Calculated properties

A Ru substitutional (RuNb) in niobium [Im-3m] was studied in r²SCAN, where its relaxation volume (216-site supercell) equals -5.8 Å³, its distance from the defect atom to the nearest Nb atom equals 2.80 Å and its Bader charge of the Ru defect atom equals -1.48 e. Within rev-vdW-DF2//r2SCAN+rVV10, the reaction O-[C3H9Si]* + Ru(EtCp)2 → O-Ru(EtCp)* + [C3H9Si]EtCp (Ru(EtCp)2 = bis(ethylcyclopentadienyl)ruthenium) at a full inhibitor layer of (dimethylamino)trimethylsilane (bound by SiMe3(NMe2) + H* → SiC3H9* + C2H7N; 3.4 per nm²) on amorphous InGaZnO4 with 6.9 OH per nm² (1.16 nm² cell) (remark: not checked against measurements; crowded by its periodic images; from a constrained structure, not a true saddle; one patch of a glass that a learned potential made; the slab has a lower form) is found to have an activation barrier (from the adsorbed state) of 6.17 eV.